We ran rev-vdW-DF2 on Pt_Ti in the outermost plane of the mixed Si/Ti-terminated C54-TiSi2(131) surface (axis convention a < b < c) and found that its height of Pt relative to the top atomic plane of the clean surface is -0.43 angstrom, its Δr(Pt) relative to the lattice site is 0.40 angstrom, its nearest Pt–Si separation is 2.48 angstrom, its nearest Pt–Ti separation is 2.83 angstrom, its AIM atomic charge q_Pt is -1.27 e and its maximum atomic displacement d_max in the host is 0.17 angstrom.

When CH3CH(CH3)NCHCH adsorbed on Al-terminated Ni2Al3(10-11) is calculated with rev-vdW-DF2, the net atoms-in-molecules (AIM) charge of the adsorbate is -1.61 e, the work function change upon adsorption at one adsorbate per 1.21 nm² is -0.42 eV and the highest adsorbate normal-mode frequency (harmonic approximation) is 3012 cm⁻¹.

We ran PBEsol on r2SCAN geometries on an additional silicon atom in the amorphous Pd80Si20 matrix (starting positions at the largest voids, after relaxation, mean over sites) (remark: not checked against measurements; a learned potential made the glass; some hops end in hardly any well) and found that its saddle-point energy of the lowest-barrier hop relative to bulk Si is -0.80 eV.

When the elementary step HI_ad → H_ad + I_ad on the Ru(0001) surface in the presence of 2.0 coadsorbed CH2CHCHCH2 per nm² (A = 1.02 nm²) is calculated with harmonic transition-state theory on RPBE//rev-vdW-DF2 (remark: any barrier to entering the layer is left out), the log₁₀ of the reaction probability per gas-surface collision at 300 °C, without blocking by the layer is -5.3.

When (CH3)2NNH2* dissociation to CH3N(CH2)NH2* + H* on F/Mo(110) with 10.7 F atoms/nm² (A = 1.12 nm²) is calculated with optB88-vdW//rev-vdW-DF2 (remark: the same calculation in rev-vdW-DF2 missed its lab check on clean surfaces' barriers; the layer has a lower arrangement that the search missed; the barrier may be too high, as the path starts above the reactants' lowest state; the layer rearranges into a higher form than its reference, and a lower one may exist; any barrier to entering the layer is left out), the transition-state energy referenced to the vapor-phase reactant is -1.23 eV.

When one impact of a neutral 25 eV Ar atom on α-quartz SiO2(0001) with 9.7 geminal silanols per nm², after adding 2.8 HCl per nm² (incident normal to the surface, aimed at a point 0.1 Å from the highest Si atom, on a line 1.83 Å from H 1.2 Å above the top and 1.46 Å from H 0.7 Å above the top, slab at 0 K, depths below the host's highest atom, with negative values above it) is calculated with r2SCAN molecular dynamics (remark: the total energy wasn't well conserved; one trajectory, not a mean), the kinetic energy of the substrate at t = 1.2 fs is 0.00 eV, the kinetic energy of the substrate at t = 7.1 fs is 0.00 eV, the kinetic energy of the substrate at t = 13 fs is 0.00 eV, the kinetic energy of the substrate at t = 19 fs is 0.03 eV, the kinetic energy of the substrate at t = 25 fs is 0.15 eV and the kinetic energy of the substrate at t = 31.1 fs is 0.48 eV.

We ran LAK on r2SCAN geometries on an O atom (bonded to 3 Ga; 2.53 Å from the defect) at an O vacancy holding two H (charge 0; as two H on metals; the missing O was bonded to 3 Ga; nearest metals Ga at 1.9 Å, Ga at 1.9 Å, Ga at 2.1 Å, Ga at 3.1 Å and Ga at 3.6 Å) in amorphous In-Ga-O with In:Ga = 1:5 (remark: such values missed their lab check; a learned potential made the glass) and found that its ¹⁷O quadrupolar coupling constant C_Q is 4.91 MHz.

We ran rev-vdW-DF2 on the band of the antisymmetric Al-N stretch of N bonded to three Al and Si (mixed with the Si-C stretch of CH3 bonded to Al and Si; the lower in wavenumber of 2 such; one mode per cell) at the reacting site after the step SiMe3(NMe2) → SiMe3* + NMe2* on bare AlN(10-10) (0.9 nm² cell) (remark: the product may have lower forms) and found that its vibrational frequency in the harmonic approximation is 596 cm⁻¹.

When an O atom (bonded to 2 In, 1 Ga and 1 Zn at 1.97 to 2.33 Å) in amorphous In-Ga-Zn-O (In:Ga:Zn = 5:1:3) (quenched structure 5, no defects) is calculated with HSE06 on r2SCAN geometries (remark: such values missed their lab check; a learned potential made the glass), the ¹⁷O quadrupolar coupling constant C_Q is 2.40 MHz.

When a C atom (in C2H8N, which has no bond to the surface; bonded to 3 H and N; one of 2 alike) of reacted HNMe2 (turned into C2H8N (with H from the slab, with no bond to the surface)) on α-Al2O3(0001) after hydroxylation, with 5.1 OH/nm² in terminal and 5.1 OH/nm² in bridging positions (areal coverage of 0.73 per square nanometer) is calculated with r2SCAN ΔSCF on r2SCAN+rVV10 geometries (remark: other products may be lower), the EB(C 1s) (adsorbate-free surface E_vac = 0, calibrated to one experimental line) is 292.56 eV.

When Cl at a vacancy of Ti near Ti on Al's site in Al2Ti [Cmmm] (replacing one 4j Al atom, with the a axis shorter than b) is calculated with PBEsol (remark: not checked against measurements), the formation energy relative to that of off-center Cl on Al's site, at the 4j Al site is -0.09 eV.

When the reaction O-Hf(C5H5)(NMe2)2* + H2O → O-Hf(C5H5)(NMe2)(OH)* + HNMe2 (co-reactant's ligand exchange; following O-H* + HfCp(NMe2)3 → O-Hf(C5H5)(NMe2)2* + HNMe2; the grafted Hf is bonded to one O and one OH of the surface) on non-crystalline HfO2 with 6.7 surface OH per nm² (surface supercell of 1.19 nm²) is calculated with rev-vdW-DF2//r2SCAN+rVV10 (remark: not checked against measurements; one patch of a glass that a learned potential made), the ΔE_ads before reaction (negative if bound) is -0.76 eV, the reaction energy ΔE, separated reactants → separated products is -0.93 eV, the product-complex energy relative to the separated reactants (products adsorbed, not yet desorbed) is -1.54 eV and the E_des of the gaseous product is 0.62 eV.

When the third transition state in the aqueous cleavage of the Si-O bond of Si(OSi(OH)3)2(OH)-OSi(OH)3 (a cluster model of SiO2) by H3PO4 (3 further explicit waters, etchant at 1 mol/L, associative path; at this point: Si-O breaks) is calculated with ωB97M-V/SMD//B3LYP-D4, the Wiberg index of the scissile Si–O bond to the leaving group is 0.23, the IAO partial charge of the central Si is 1.92 e and the q_IAO(leaving O) is -0.87 e.

When the reaction CoH(PF3)4* → Co(PF3)4* + H* on Co/Si-terminated CoSi(100) precovered with 20.5 Co per nm² (1.56 nm² cell) is calculated with rev-vdW-DF2, the cobalt-hydrogen distance in the activated complex (bond being broken) is 1.81 angstrom, the magnitude of the imaginary frequency at the transition state in the rigid-slab approximation is 85 cm⁻¹, the Bader charge on the adsorbate in the transition state (net) is -0.50 e and the ZPVE correction to the forward barrier height is -0.04 eV.

When the aqueous cleavage of the Si-N bond of SiF3-N(SiH3)2 (a cluster model of silicon nitride) by acid hydrolysis with H3O⁺ (1 further explicit water, etchant at 1 mol/L, associative path) is calculated with ωB97M-V/SMD//B3LYP-D4 (remark: this method missed its lab check; the change with temperature is unreliable; with so few waters the barrier may be far off; ωB97M-V's Si-N barriers are far below those from measured etch rates), the activation free energy at 80 °C (largest rise from the reactants or any earlier minimum) is 96.1 kJ mol⁻¹, the log10 of the per-bond transition state theory rate in s⁻¹ at 80 °C in 1 M etchant is -1.4, the activation free energy at 160 °C (largest rise from the reactants or any earlier minimum) is 110.0 kJ mol⁻¹ and the log10 of the per-bond transition state theory rate in s⁻¹ at 160 °C in 1 M etchant is -0.3.

When an ordered monolayer of the carboxylic acid C19H38O2 (R-COOH → RCOO* + H*, R = octadecyl, H* on a surface anion) on bare tetragonal SrTiO3(001), TiO2-ended (4.95 × 10¹⁴ molecules/cm², 3 per cell) is calculated with optB88-vdW on rev-vdW-DF2 geometries (remark: not checked against measurements), the reaction energy per molecule relative to the uncoated surface and gas-phase molecules (negative = favorable) is -3.95 eV.

We ran ωB97M-V/SMD//B3LYP-D4 with no outer waters on the aqueous conversion of [Co(C6H4O7)(H2O)3]⁻ (octahedral, singlet, ligand bound by 1 alcohol O and 2 carboxyl O) to [Co(C6H5O7)(OH)(H2O)2]⁻ (octahedral, quintet, ligand bound by 1 alcohol O and 2 carboxyl O, protonated at carboxyl O) (balanced by liquid water; ligand, in any protonation state: citrate) (remark: not checked against measurements) and found that its change in standard Gibbs free energy at 25 °C is 36.0 kJ mol⁻¹.

We ran HSE06 ΔSCF on r2SCAN geometries on an O atom (neighbours Ga at 1.83 Å (which has 4 O), Ga at 1.87 Å (4 O), Ga at 1.89 Å (5 O)) in amorphous Ga-Zn-O with Ga:Zn = 5:1 (quenched structure 8, no defects) (remark: not checked against measurements; a learned potential made the glass) and found that its EB(O 1s) − ⟨EB(O 1s, defect-free film)⟩ is 0.56 eV.

When an F atom (bonded to W; one of 5 alike) of intact adsorbed WF6 on bare Ge(100) slab with p(2×2) dimer buckling (areal coverage of 0.78 per square nanometer) is calculated with HSE06 ΔSCF on r2SCAN+rVV10 geometries (remark: not checked against measurements; partly dissociated, with a bond stretched by over 18%; less sure, as electrons probably drifted into a level that the hole pulls down), the F 1s binding energy shift relative to F bonded to W in gas-phase WF6 is -3.60 eV.

We ran PW6B95-D3(BJ)//ωB97X-D3(BJ) on the gas-phase protolysis ScCp2Cl + N2H4 → Sc(NH2NH)CpCl + CpH (remark: the same calculation in ωB97M-V missed its lab check on activation energies; the saddle lies below the separated products) and found that its enthalpy barrier at 298 K with respect to the free reactants on the singlet potential energy surface is 53.5 kJ mol⁻¹.

We ran rev-vdW-DF2 on the reaction 19 Mo2N(s) + MoH2Cp2(g) → 10 Mo2C(s) + 19 MoN(s) + 6 H2(g) (remark: this method missed its lab check, putting depositions too far uphill) and found that its electronic energy change of the reaction, ΔE is -7.18 eV, its reaction Gibbs energy at 200 °C with all gaseous species at partial pressures of 1 bar is -10.01 eV, its reaction Gibbs energy at 300 °C with all gaseous species at partial pressures of 1 bar is -10.34 eV and its reaction Gibbs energy at 400 °C with all gaseous species at partial pressures of 1 bar is -10.67 eV.

We ran rev-vdW-DF2 on AlH(CH3)2 on the Al/Ir-terminated (110) surface of IrAl at an initial Cl coverage of 7.8 atoms nm⁻² (A = 1.02 nm²) (remark: an adsorbed state may be short-lived; it may split as it lands) and found that its net atoms-in-molecules (AIM) charge of the adsorbate is 0.47 e, its adsorbate-induced work function change is -0.14 eV and its highest adsorbate normal-mode frequency (harmonic approximation) is 3068 cm⁻¹.

We ran DD-PBE0 on HSE06 geometries on the Si_La–O_i pair in A-La2O3 (charge 0, spin 1/2, about C1 symmetry, nucleus: La with 7 O at 2.35 to 2.74 Å, 2.64 Å from the atom with the most spin, mean of 2 alike) (remark: this charge is never the stable one; the isotropic part lacks core polarization) and found that its ¹³⁹La isotropic hyperfine coupling constant is -10.9 MHz and its b(¹³⁹La) (A∥ = a_iso + 2b) is -1.16 MHz.

We ran r2SCAN+rVV10 on the reaction P=O + H2 → P(H)-OH of one molecule with one P=O bond in phosphosilicate glass with one P to eight Si (modelled as Si32P4O74) (at one 1.45 Å bond picked as typical, with the attacked P bonded to O at 1.45, O at 1.55, O at 1.58 and O at 1.58 Å, and the double bond's O to 1 P) (remark: this method missed its lab check on reaction energies; the glass is a bond-switching model) and found that its reaction energy ΔE referenced to the isolated molecule and the bare glass, negative if favorable is 0.68 eV.